Formula  Symmetry  Theory  Result
SrNi2Zn2  #70  r2SCAN  volume per atom 18.0 Å^3/atom
Ni4Au3  #139  r2SCAN  shear modulus of elasticity 38.1 GPa; modulus of elasticity in tension 107 GPa; Poisson's ratio 0.40; D_calc 14.4 g/cm³; bulk modulus B 173 GPa; universal anisotropic index 2.4
TlBiCl4  C2/c  r2SCAN+rVV10  average Tl Bader charge 0.79 e; average Bi Bader charge 1.74 e; average Cl Bader charge -0.63 e
Ra4CmIr3O12  #12  r2SCAN  shortest Ir–O distance 1.94 angstrom; closest curium–oxygen separation 2.26 angstrom; shortest Ra–O distance 2.93 angstrom
W2MoSe2S4  #156  r2SCAN+rVV10  conduction-band density-of-states effective mass 1.5 m_e; CB effective density of states at 300 K 4.6e+19 cm⁻³; spacing of the two lowest CBs 0.33 eV; m_h* 0.79 m_e; density-of-states mass m_d* for holes 1.8 m_e; effective valence band density of states (300 K) 5.9e+19 cm⁻³
Ba2Zn3Sn  #69  r2SCAN  colour parameter L* 70; color coordinate a* 11; CIE b* 5; CIELAB chroma C* 12
Sc4ZrRh5  #123  r2SCAN  volume-specific absorption cross-section σ_abs/V of a small sphere in H₂O (400–700 nm) 20 μm²/μm³; volume-specific absorption cross-section σ_abs/V of a small sphere in H₂O (700–1350 nm) 6.5 μm²/μm³
YAg2Ga2  I4/mmm  r2SCAN  ρλ product along the least favorable axis 13.5 ×10⁻¹⁶ Ω m²
Pd8Ga2Si  #12  r2SCAN  interband ε_2 at 0.5 eV 92; interband ε_2 at 0.75 eV 48; interband ε_2 at 1 eV 31; interband ε_2 at 1.25 eV 27; interband ε_2 at 1.5 eV 24; interband ε_2 at 2 eV 19
PuBr3-type neodymium(III) bromide  -  r2SCAN+rVV10 shifted to the HSE06 gap  static index of refraction (electronic only) 2.07; high-frequency dielectric constant 4.27; refractive index at a wavelength of 589 nm 2.13; double refraction at long wavelengths 0.100; birefringence Δn at 589 nm 0.112; Abbe number (ν_d) 24
C6H7IN2S  P-1  r2SCAN+rVV10  shortest H–N distance 1.02 angstrom; shortest C–H distance 1.08 angstrom; shortest C–N distance 1.32 angstrom; NN C–C separation 1.38 angstrom; shortest C–S distance 1.68 angstrom; shortest H–I distance 2.46 angstrom
ZrGeTeSe3  #36  r2SCAN+rVV10  average Zr Bader charge 1.83 e; average Ge Bader charge 0.45 e; average Te Bader charge -0.65 e; average Se Bader charge -0.54 e